Task: estimate the r²SCAN + transition-state theory with a kT/h prefactor result for a regular O atom near the interface of SiO2 on 4H-SiC(1-100) (1.2 Å into the amorphous SiO2 from interface 2, total charge +1, reaction: H in a bond of the channel → H on the interface's O) (remark: one path at one site in one model; not checked against measurements).
Answer: log10 kf (kf in s⁻¹, ZPE-corrected) at 125 °C -2.8, log10 kf (kf in s⁻¹, ZPE-corrected) at 400 °C 3.8, log10 of the ZPE-corrected reverse rate constant in s⁻¹ at 125 °C -11.7 and log10 of the ZPE-corrected reverse rate constant in s⁻¹ at 400 °C -1.4